Calculated properties

formula  space group  theory  result
Sr2Zn2Sn3  Cmcm  r²SCAN  V/N 26.9 Å³/atom
Hf3Zn4Ga2  C2/m  r²SCAN  number of electrons in occupied 4p states per Ga atom 3.0; band center ε_4p − EF of occupied Ga states -3.16 eV
YHf2Ga2  P4/mbm  r²SCAN  interband contribution to ε2 at 3 eV 11; interband contribution to ε2 at 5 eV 9.9
Cs2CeF6  P-3m1  HSE  calculated direct band gap 5.48 eV; calculated Eg (with SOC) 5.29 eV; calculated lowest direct energy gap with spin–orbit effects 5.29 eV